DFT results

Compound & Case & Functional & Remark & Ruthenium 3d5/2 electron binding energy below the Fermi level after calibration against a single experimental peak [eV] & Ru 3d5/2 chemical shift referenced to the substrate's own Ru 3d5/2 line [eV] \\
\hline
pristine Ru(0001) & surface Ru atom (bonded to H and 9 Ru, and to C of the adsorbate; level with the adsorbate-free surface's top heavy atom) beside the adsorbed product of the step AlMe3 → AlMe2* + Me*, coverage 0.99 per nm² & RPBE ΔSCF on r2SCAN+rVV10 geometries & its lab check passed, but had no case like this; the product may have lower forms & 279.81 & -0.18 \\